At the r2SCAN meta-GGA level, Ti₁₀Ga₆N (space group P3̄1m) shows a density of states within about 0.4 eV of the Fermi level of 0.840 states/eV per atom.